Calculated properties

Within r²SCAN+rVV10, the orthorhombic Ag16Sn7ReTe8S16 (010) surface (Fmm2, No. 42) is found to have a surface energy σ of 0.39 J/m2.